DFT results

RPBE run on Al₂Ti (#65), nitrogen–vacancy defect pair (Nᵢ–V_Ti), with the a axis shorter than b (remark: not checked against measurements) finished: defect formation energy relative to the lowest-energy N site at the Al-rich limit where a native defect becomes spontaneous = 0.15 eV, defect formation energy relative to the lowest-energy N site at the Ti-rich limit where a native defect becomes spontaneous = 1.55 eV, formation energy relative to the most stable N site, at the midpoint of the chemical potential range = 0.85 eV